Simulation summary

At the hybrid DFT (HSE06) level, the Zr_{Hf}-Lu_{Hf} complex in monoclinic HfO2 (charge 0, spin 1/2, about C1 symmetry, nucleus: O with 3 Hf at 2.04 to 2.20 Å, 2.69 Å from the atom with the most spin) shows an integrated p spin density inside the atomic PAW sphere of 0.057 electrons.